{"formula": "TiN", "sg": "Fm-3m", "case": "randomly placed Cu atoms on Ti sites, 12.0 per 100 lattice sites, or 24% of the Ti sites", "xc": "GGA-PBEsol", "d_min(Cu–Cu) [Å]": 2.51, "minimum Cu–Ti nearest-neighbor distance [Å]": 2.53, "minimum Cu–N nearest-neighbor distance [Å]": 1.86, "d_min(Ti–Ti) [Å]": 2.88, "minimum Ti–N nearest-neighbor distance [Å]": 1.85, "d_min(N–N) [Å]": 2.67}